First-principles data

CaIn5O8 (space group F-43m) by r2SCAN => wavelength (dip in reflectance) 560 nm, reflectance (dip in reflectance) 3 %
Pt5Ga3 intermetallic (space group No. 65) by r2SCAN => wavelength (dip in reflectance) 620 nm, reflectance (dip in reflectance) 49 %